Computed values

With r2SCAN meta-GGA, we obtain for OScY<sub>2</sub>Zn (P4/mmm, No. 123) a permittivity at 633 nm (ε1) of 2.2 and a permittivity at 633 nm (ε2) of 22.

Calculations on AgPRhSr (P4/nmm, No. 129) with r2SCAN meta-GGA yield a permittivity at 633 nm (ε1) of -4.2 and a permittivity at 633 nm (ε2) of 7.6.